Calculated properties

Hg₃PbS₂Se₂ (Fmm2) was studied in DFT-HSE06, where its computed bandgap energy equals 1.4 eV.
Within DFT-PBEsol, KAuCdS2 (P2/c) (+1% uniaxial strain along [100]) is found to have a V/N of 25 Å3/atom.
Within PBEsol+DMFT, Mn₃MoTe₄ (P4̄3m) is found to have a maximum dynamically screened moment of a d shell in the paramagnetic state of 3.798 Bohr magnetons and a largest equal-time local magnetic moment of any d shell of 3.900 Bohr magnetons.
GaAl4N5 (I4/m) (-4.5% uniaxial strain along [100]) was studied in DFT-HSE06, where its V/N equals 8 Å3/atom.
ilmenite-type zinc metatitanate (R3̄) was studied in PET-OMat-S (machine-learned potential), where its Hill shear modulus equals 46.06 GPa, its E_Hill equals 126.6 GPa, its second-order elastic constant C11 equals 305.4 GPa, its second-order elastic constant C12 equals 152.3 GPa, its second-order elastic constant C13 equals 102.7 GPa and its second-order elastic constant C33 equals 224.9 GPa.
Within TASK, C₃N₄Ti₅Zr₂ (R3m) is found to have an average DOS within approximately ±0.4 eV of the Fermi level of 0.291 states/eV per atom.
TiSi2O6 (C222) (at 5 GPa) was studied in optB88-vdW (remark: doubtful), where its hole effective mass m_h* harmonically averaged over directions equals 1.931 m₀.
Ga₃In₂P₅ (Imm2) (biaxial ε_∥ = +1.6%, (100) plane) was studied in DFT-PBEsol, where its electron band mass equals 0.07 m₀.
Ca4Mn3Zn (Pmm2) (at 3 GPa) was studied in DFT-PBEsol, where its V/N equals 23 Å3/atom.
Within DFT-r2SCAN, Au₂CuSn₄ (C2/m) is found to have an average DOS within approximately ±0.2 eV of the Fermi level of 0.321 states/eV per atom.
Within DFT-r2SCAN, Ti2Cu3Ru (Cmmm) is found to have a V/N of 13 Å3/atom.
Within DFT-r2SCAN, Ba2Si3O8 (P21) (remark: doubtful) is found to have a hole effective mass m_h* harmonically averaged over directions of 5.280 m₀.